Computed values

Pt3Pd(0001) surface (P63/mmc), 9.3 Å thick film | r2SCAN (remark: doubtful) | density of states within about 0.2 eV of the Fermi energy: 1.695 states/eV per atom
Ni5Ge (Cmme), (110) surface, 4.0 Å film | MACE-MPA-0 (machine-learned potential) | surface energy per unit area: 1.62 J/m^2
Cs2Mg2KTlTe4 (Cm) | r2SCANh (remark: doubtful: it includes the strain energy of another functional's geometry) | alloy formation enthalpy from the C2/m parent compounds CsMgTlTe2 and CsMgKTe2: 5.153 meV atom⁻¹
Y3IrO (Cmcm) | PBEsol | atomic volume: 19.6 Å^3/atom
BaZn2AsSb (P4/nmm) | PBEsol | calculated bandgap: 0.00 eV
Si5C3 (P3m1), neutral Si-on-C antisite (site 2 of 3), 32-atom cell | PBEsol | density of states within about 0.4 eV of the Fermi energy: 0.142 states/eV per atom
PtS (P42/mmc), Na substituting for Pt, 1 in 16 | optB88-vdW (remark: doubtful: it includes the strain energy of another functional's geometry) | energy of substitution: -0.54 eV
BaSr2Pd2(100) surface (Cmc21), 4.5 Å thick film | HSE06 | calculated bandgap: 0.00 eV
CdBiS2Cl (C2/m), substitutional I on the Cl site, 1/6 substitution | HSE06 | calculated widest DOS gap near the Fermi level E_F: 2.618 eV | calculated energy gap between occupied and unoccupied states: 2.618 eV
HfPtNiZn (I-4m2), substitutional Sc on the Hf site, 1/8 substitution | r2SCAN+SOC | density of states within about 0.4 eV of the Fermi energy: 0.383 states/eV per atom
CaCu2Zn2 (I4/mmm), substitutional Ag on the Zn site, 1/10 substitution | WC | density of states within about 0.4 eV of the Fermi energy: 0.434 states/eV per atom
Sc7Si2Te2 (Imm2) | HSE06 | density of states within about 0.4 eV of the Fermi energy: 0.617 states/eV per atom
ordered Sn1.5Si0.5S3 (R3) | QSGW | calculated bandgap: 1.62 eV
ZrNbV4 (F-43m), substitutional Hf on the Zr site, 1/4 substitution | r2SCAN | unit-cell edge length a: 7.223 Å | average distance from the dopant site to its 16 nearest neighbors: 3.008 Å | change in cell volume per atom: -0.282 %
ZrNbRuC(11-20) surface (P-6m2), 7.8 Å thick film | r2SCAN+SOC (remark: doubtful: it includes the strain energy of another functional's geometry) | surface energy per unit area: 2.19 J/m^2
Ba3InSe4Cl (I4/mcm), neutral In self-interstitial, supercell size: 36 atoms, reference: pure elements | r2SCAN (remark: doubtful: a missing or small moment may come from starting with too little spin, or none) | formation enthalpy: 2.75 eV